First-principles data

rhombohedral Co$_2$NiGe$_2$ [R3m, #160], +1.6% uniaxial strain along [11-20], other dimensions held by r²SCAN => mean NN distance 2.352 Å, shortest Ni–X distance (X in the first shell) 2.356 Å, d$_{max}$ from Ni to its first coordination shell 2.994 Å
monoclinic YScIn$_2$N$_4$ [P2/m, #10], +2.4% biaxial strain in the (001) plane, other dimensions held by r²SCAN => mean NN distance 2.356 Å, shortest N–X distance (X in the first shell) 2.326 Å, d$_{max}$ from N to its first coordination shell 2.434 Å
InAl3P2Sb2 [Cm], +1.5% shear strain between [010] and [001] by HSE06 => mean NN distance 2.476 Å, shortest Sb–X distance (X in the first shell) 2.602 Å, d$_{max}$ from Sb to its first coordination shell 2.755 Å
monoclinic TaTi$_3$C$_2$ [Pm, #6], on the lattice of HfTi3C2 by r²SCAN => mean NN distance 2.129 Å, average of the 3 shortest interatomic distances from the Ta site 2.168 Å
indium monophosphide, +2.4% shear strain between [110] and [001] by r²SCAN => mean NN distance 2.548 Å, shortest In–X distance (X in the first shell) 2.548 Å, d$_{max}$ from In to its first coordination shell 2.568 Å
monoclinic SrIn$_2$I$_4$ [C2/m, #12], -2.4% biaxial strain in the (010) plane, other dimensions held by r²SCAN+rVV10 => mean NN distance 3.195 Å, shortest I–X distance (X in the first shell) 3.199 Å, d$_{max}$ from I to its first coordination shell 3.572 Å
SrSnO3 [Cmcm], +1.6% uniaxial strain along [100], other dimensions held by r²SCAN => mean NN distance 2.177 Å, shortest Sr–X distance (X in the first shell) 2.499 Å, d$_{max}$ from Sr to its first coordination shell 2.657 Å
Mo2CrS2Se4 [P3m1], -3% biaxial strain in the (0001) plane, other dimensions held by r²SCAN+rVV10 (remark: not the ground state; doubtful) => mean NN distance 2.431 Å, shortest Mo–X distance (X in the first shell) 2.494 Å, d$_{max}$ from Mo to its first coordination shell 2.495 Å